{"formula": "lithium barium titanium oxide (Li2BaTiO4)", "sg": "I-42m", "xc": "DFT-HSE06", "computed minimum direct energy gap [eV]": 6.301}
{"formula": "cobalt zirconium tantalum silicide (Co4ZrTaSi4)", "sg": "Cmmm", "case": "(001) plane strained biaxially by -0.8%", "xc": "PET-MAD-S 1.6 (machine-learned potential)", "lowest zone-centre optic mode frequency (negative when imaginary) [cm-1]": 76.10}
{"formula": "zirconium titanium gold nitride (Zr2TiAuN)", "sg": "P4/mmm", "xc": "DFT-PBEsol", "speed of sound (shear waves, polycrystal) [km/s]": 3.079, "Debye characteristic temperature from elastic data [K]": 406.0}
{"formula": "ordered In0.25Al0.75P", "sg": "Pmm2", "case": "cell parameters taken from InAl3As4", "xc": "DFT-PBEsol", "computed VBM–CBM gap [eV]": 1.5}